DFT results

hafnium zirconate (HfZrO4) [P2_1], Pt at an interstitial site (Pt_i), alloy with an ordered atomic arrangement by HSE06 (remark: the guest may have taken a host atom's site) -> distance from the Pt atom to its nearest neighbour, Hf (charge -2) 2.43 Å, distance from the Pt atom to its nearest neighbour, Hf (charge -4) 2.40 Å